First-principles data

G0W0 with the Bethe-Salpeter equation (from r2SCAN) gives SmTaO4 in C2/c (remark: 4f levels left out) a lowest G₀W₀-BSE excitation energy at Q = 0 of 5.48 eV and a calculated exciton binding energy included in the optical gap of 0.99 eV.
G0W0 with the Bethe-Salpeter equation (from r2SCAN) predicts that TiV2MoO10 in P21 has a lowest G₀W₀-BSE excitation energy at Q = 0 of 3.08 eV and a calculated exciton binding energy included in the optical gap of 0.57 eV.